1. Na4Cd3PaO8 (R-3m): r2SCAN enthalpy of formation -1.95 eV/atom
2. TiCu$_{7}$Al$_{5}$ (Imm2): r2SCAN Ti 3d electron count per atom (filled states) 3.0, occupied Ti 3d band centre relative to E$_{F}$ -1.41 eV, Cu 3d electron count per atom (filled states) 9.7, occupied Cu 3d band centre relative to E$_{F}$ -3.64 eV, Al 3p electron count per atom (filled states) 2.5, occupied Al 3p band centre relative to E$_{F}$ -3.90 eV
3. TaAu4 (I4/mmm): r2SCAN Ta 5d electron count per atom (filled states) 4.1, occupied Ta 5d band centre relative to E$_{F}$ -2.67 eV, Au 5d electron count per atom (filled states) 9.7, occupied Au 5d band centre relative to E$_{F}$ -4.66 eV
4. Ag$_{2}$Au$_{3}$Zn$_{2}$ (C2/m): r2SCAN reflectance at 450 nm 61 %, reflectance at 550 nm 77 %, reflectance at 633 nm 86 %, reflectance at 650 nm 87 %
5. Sc4SnTe4 (C2/m): r²SCAN+rVV10 enthalpy of formation -1.27 eV/atom
6. Sr$_{4}$Nb$_{2}$O$_{9}$ (P6$_{3}$/m): r2SCAN energy offset between the first and second valence bands 0.00 eV
7. LaNi$_{2}$GeP (I4mm): r2SCAN La 5d electron count per atom (filled states) 2.3, occupied La 5d band centre relative to E$_{F}$ -3.05 eV, La 4f electron count per atom (filled states) 0.2, occupied La 4f band centre relative to E$_{F}$ -2.23 eV, Ni 3d electron count per atom (filled states) 8.9, occupied Ni 3d band centre relative to E$_{F}$ -2.08 eV
8. YPdF6 (P-1): r2SCAN V$_{zz}$(Y) -8.20 ×10²¹ V/m², η$_{Q}$(Y) 0.09
9. Ba8PdAu4 (R-3m): r2SCAN V$_{zz}$(Pd) -0.89 ×10²¹ V/m², η$_{Q}$(Pd) 0.00, magnitude of e²qQ/h at the Pd site 14.3 MHz, highest pure quadrupole resonance frequency of palladium 4.28 MHz
10. TiCo$_{2}$Al$_{3}$ (P4/mmm): r2SCAN net spin moment 0.00 μB/atom
11. Rb$_{2}$LiRhF$_{6}$ (Fm-3m): r²SCAN + SOC r²SCAN energy gap with spin-orbit interaction 2.41 eV
12. Rb$_{2}$CdGeTe$_{4}$ (I-42m): r²SCAN+rVV10 electron effective mass in the ab plane 0.35 m_e, electron mass parallel to the c-axis 0.39 m_e
13. V5MnRu4 (P4/mmm): r2SCAN enthalpy of formation -0.29 eV/atom
14. Ag3Bi3TiS8 (R-3m): r²SCAN shifted to the HSE06 gap theoretical excess of the optical onset over the energy gap 0.07 eV, optical absorption edge at 10 μm⁻¹ (direct transitions only) 1.46 eV, α$_{direct}$ at λ = 589 nm 22 per μm, limiting efficiency of a 0.5-micrometre-thick solar cell based on the direct absorption spectrum 31.0 %
15. La$_{2}$Cu$_{3}$Sn$_{6}$ (Cmcm): r2SCAN La 5d electron count per atom (filled states) 2.3, occupied La 5d band centre relative to E$_{F}$ -2.35 eV, La 4f electron count per atom (filled states) 0.2, occupied La 4f band centre relative to E$_{F}$ -1.65 eV, Cu 3d electron count per atom (filled states) 9.7, occupied Cu 3d band centre relative to E$_{F}$ -3.26 eV
16. C15H12N2O (P-1): r²SCAN+rVV10 N 2p electron count per atom (filled states) 3.6, VBM-referenced center of mass of the occupied N 2p partial DOS -3.71 eV